First-principles data

Task: estimate the r²SCAN+rVV10 result for Lu(OH)2Cl [Pnma] (at 300 kelvin).
Answer: 90% thermal conductivity accumulation frequency at 100 nm grain size 294 1/cm

Task: estimate the r²SCAN result for Li2CN2 [I4/mmm] (at 600 kelvin).
Answer: 90% thermal conductivity accumulation frequency at 100 nm grain size 306 1/cm

Q: What does r²SCAN give for SrTi4(AsO4)6 [R-3] (at 300 K)?
A: The 50% thermal conductivity accumulation frequency at 100 nm grain size is 84 1/cm and the 90% thermal conductivity accumulation frequency at 100 nm grain size is 301 1/cm.

Q: What does r²SCAN give for SrSO4 [P21/c] (at 600 kelvin)?
A: The 90% thermal conductivity accumulation frequency at 100 nm grain size is 485 1/cm.

Q: What does r²SCAN+U give for LiMn3(HSeO3)6(SeO3)2 [R-3] (at 300 kelvin)?
A: The 90% thermal conductivity accumulation frequency at 100 nm grain size is 236 1/cm.

Q: What does r²SCAN give for MgH2Se2O8 [P21/c] (at 300 kelvin)?
A: The 50% thermal conductivity accumulation frequency at 100 nm grain size is 58 1/cm.

Task: estimate the r²SCAN+U result for KV(HPO3)2 [Cmc21] (at 300 kelvin).
Answer: 50% thermal conductivity accumulation frequency at 100 nm grain size 79 1/cm and 90% thermal conductivity accumulation frequency at 100 nm grain size 274 1/cm

Q: What does r²SCAN give for KYBeF6 [P21/m] (at 300 K)?
A: The 50% thermal conductivity accumulation frequency at 100 nm grain size is 77 1/cm.

Q: What does r²SCAN+U give for MgFeP4O12 [C2/c] (at 600 kelvin)?
A: The 50% thermal conductivity accumulation frequency at 100 nm grain size is 72 1/cm.

Task: estimate the r²SCAN result for Ba2N2F [C2/c] (at 300 kelvin).
Answer: 90% thermal conductivity accumulation frequency at 100 nm grain size 153 1/cm

Q: What does r²SCAN give for LiAlB2O5 [C2/c] (at 300 kelvin)?
A: The 90% thermal conductivity accumulation frequency at 100 nm grain size is 249 1/cm.

Task: estimate the r²SCAN result for Tl2B12H12 [Fm-3] (at 300 K).
Answer: 50% thermal conductivity accumulation frequency at 100 nm grain size 24 1/cm and 90% thermal conductivity accumulation frequency at 100 nm grain size 66 1/cm

Task: estimate the r²SCAN result for Mg3Si9B36C [R3m] (at 600 K).
Answer: 50% thermal conductivity accumulation frequency at 100 nm grain size 313 1/cm and 90% thermal conductivity accumulation frequency at 100 nm grain size 561 1/cm

Task: estimate the r²SCAN result for Ti2O(PO4)2 [P-1] (at 600 kelvin).
Answer: 50% thermal conductivity accumulation frequency at 100 nm grain size 72 1/cm and 90% thermal conductivity accumulation frequency at 100 nm grain size 393 1/cm

Task: estimate the r²SCAN result for Ca3Ga2Si3O12 garnet (at 300 kelvin).
Answer: 50% thermal conductivity accumulation frequency at 100 nm grain size 105 1/cm and 90% thermal conductivity accumulation frequency at 100 nm grain size 256 1/cm

Q: What does r²SCAN+U give for the yttrium aluminum chromium oxide Y3Al3Cr2O12 [Ia-3d] (at 300 kelvin)?
A: The 50% thermal conductivity accumulation frequency at 100 nm grain size is 84 1/cm and the 90% thermal conductivity accumulation frequency at 100 nm grain size is 266 1/cm.

Q: What does r²SCAN+rVV10 give for the barium nitride BaN [C2/m] (at 300 kelvin)?
A: The 90% thermal conductivity accumulation frequency at 100 nm grain size is 204 1/cm.

Q: What does r²SCAN give for the barium calcium palladium oxide Ba2CaPd3O6 [Fmmm] (at 300 kelvin)?
A: The 50% thermal conductivity accumulation frequency at 100 nm grain size is 155 1/cm and the 90% thermal conductivity accumulation frequency at 100 nm grain size is 265 1/cm.

Q: What does r²SCAN+U give for Sr2Co(BO3)2 [C2/m] (at 300 K)?
A: The 50% thermal conductivity accumulation frequency at 100 nm grain size is 80 1/cm and the 90% thermal conductivity accumulation frequency at 100 nm grain size is 245 1/cm.

Q: What does r²SCAN give for scheelite-type KTcO4 (at 300 kelvin)?
A: The 50% thermal conductivity accumulation frequency at 100 nm grain size is 50 1/cm and the 90% thermal conductivity accumulation frequency at 100 nm grain size is 903 1/cm.

Q: What does r²SCAN give for AlPO4 [I-4] (at 300 kelvin)?
A: The 50% thermal conductivity accumulation frequency at 100 nm grain size is 95 1/cm and the 90% thermal conductivity accumulation frequency at 100 nm grain size is 209 1/cm.

Q: What does r²SCAN give for SrHf4(PO4)6 [R-3] (at 300 kelvin)?
A: The 90% thermal conductivity accumulation frequency at 100 nm grain size is 196 1/cm.

Q: What does r²SCAN give for CuInO(PO4) [Pnma] (at 600 kelvin)?
A: The 50% thermal conductivity accumulation frequency at 100 nm grain size is 66 1/cm.

Q: What does r²SCAN give for SrHf4(AsO4)6 [R-3] (at 300 K)?
A: The 50% thermal conductivity accumulation frequency at 100 nm grain size is 50 1/cm and the 90% thermal conductivity accumulation frequency at 100 nm grain size is 211 1/cm.

Task: estimate the r²SCAN result for RbAu(SO4)2 [P-1] (at 300 kelvin).
Answer: 50% thermal conductivity accumulation frequency at 100 nm grain size 71 1/cm

Task: estimate the r²SCAN+U result for BaCo(SO4)2 [P-1] (at 300 kelvin).
Answer: 50% thermal conductivity accumulation frequency at 100 nm grain size 82 1/cm

Task: estimate the r²SCAN result for the lithium aluminum boride LiAlB14 [Imma] (at 600 kelvin).
Answer: 50% thermal conductivity accumulation frequency at 100 nm grain size 403 1/cm

Task: estimate the r²SCAN result for AlAsO4 [I-4] (at 300 kelvin).
Answer: 50% thermal conductivity accumulation frequency at 100 nm grain size 82 1/cm and 90% thermal conductivity accumulation frequency at 100 nm grain size 183 1/cm

Task: estimate the r²SCAN+rVV10 result for Rb2MoO2S2 [C2/c] (at 300 K).
Answer: 90% thermal conductivity accumulation frequency at 100 nm grain size 192 1/cm